{"formula": "amorphous 2:1:2 indium-gallium-zinc oxide", "case": "O atom (of a hydroxyl; neighbours Zn at 1.94 Å (which has 4 O), Zn at 2.03 Å (4 O), In at 2.43 Å (6 O); H at 0.973 Å; 0.97 Å from the defect) at interstitial H (charge -1; as a hydroxyl; nearest metals Zn at 2.3 Å, In at 2.5 Å, Zn at 2.5 Å, In at 2.6 Å and Ga at 2.7 Å)", "xc": "LAK on r2SCAN geometries", "remark": "such values missed their lab check; a learned potential made the glass; it may ionize in a larger cell; metals trap two of the electrons, and in HSE06 such forms are almost never as stable as charge +1; includes a lasting rearrangement of the glass", "quadrupole coupling C_Q of ¹⁷O [MHz]": -6.09, "field-gradient asymmetry η": 0.26}